Simulation summary

When F6IrNi in P-31c, #163 is calculated with DFT-HSE06, the calculated bandgap is 2.0 eV.